RPBE run on •Si≡C3 defect near the SiO2/4H-SiC(1-100) interface, 0.2 Å into the 4H-SiC from interface 1, total charge 0, reaction: Si• + HF → Si-F + H (remark: one path at one site in one model; the released atom ends up bonded, not free; the products have a lower arrangement; not checked against measurements) finished: final-state energy relative to the isolated neutral dangling bond and gas-phase HF = 0.04 eV